| Crystal | Symmetry | Method | DOS within ~0.2 eV of E_F [states/eV per atom] |
|---|---|---|---|
| Pt₂La₃Ge₂ | No. 71 | DFT (r2SCAN) | 0.636 |
| MgFeHf₂ | No. 123 | DFT (PBEsol) | 1.092 |